First-principles data

Mg3V2O8 (R-3m) was studied in DFT-r2SCAN, where its average on-site force constant of Mg equals 157 N/m, its average on-site force constant of V equals 781 N/m and its average on-site force constant of O equals 253 N/m.
SrCd2Sb2 (P-3m1) was studied in r2SCAN + spin-orbit coupling (remark: The undoped crystal's own electrons and holes change the coefficient by 10 μV/K or more up to 10¹⁸ per cm³ at 300 K, up to 10¹⁹ at 600 K and up to 10¹⁹ at 900 K, and the second set's often at heavier doping and lower temperature too. Those values, of which some even have their sign reversed, hang on the gap, and on giving electrons and holes the same relaxation time. r2SCAN usually makes a gap too narrow. HSE06 gives these bands a gap of 0.40 eV), where its relaxation-time-normalized electrical conductivity of the undoped crystal parallel to the a axis at 300 K equals 0.054 ×10¹⁸ per Ω m s, its relaxation-time-normalized electrical conductivity of the undoped crystal parallel to the a axis at 600 K equals 0.83 ×10¹⁸ per Ω m s, its relaxation-time-normalized electrical conductivity of the undoped crystal parallel to the a axis at 900 K equals 2.7 ×10¹⁸ per Ω m s, its intrinsic c-axis conductivity per unit relaxation time (σc/τ) at T = 300 K equals 0.0089 ×10¹⁸ per Ω m s, its intrinsic c-axis conductivity per unit relaxation time (σc/τ) at T = 600 K equals 0.18 ×10¹⁸ per Ω m s and its intrinsic c-axis conductivity per unit relaxation time (σc/τ) at T = 900 K equals 0.68 ×10¹⁸ per Ω m s.